Q: What does MACE-MPA-0 (machine-learned potential) give for melilite-type Sr2CuSi2O7?
A: The B0 is 86 GPa.

Task: estimate the r2SCAN meta-GGA result for NbVNi6 (space group P-6m2).
Answer: B0 233 GPa

Task: estimate the GGA-PBEsol result for Cd2SnS2Se (space group P3m1, #156).
Answer: B0 72 GPa

Task: estimate the GGA-PBEsol result for TiNb5Mo4Co2 (space group I4mm, #107).
Answer: B0 220 GPa

Task: estimate the SevenNet-l3i5+D3(BJ) (machine-learned potential) result for CsMo3Te3 (space group P6_3/m, #176).
Answer: B0 27 GPa

Q: What does GGA-PBEsol give for Sc2ZrNiCu2Al2Ga (space group Amm2)?
A: The B0 is 120 GPa.

Task: estimate the GGA-PBEsol result for Ti3Ag3S8 (space group R-3m, #166).
Answer: B0 84 GPa

Task: estimate the PET-OMAD-S+D3(BJ) (machine-learned potential) result for Al2GeSe (space group I-42d, #122).
Answer: B0 62 GPa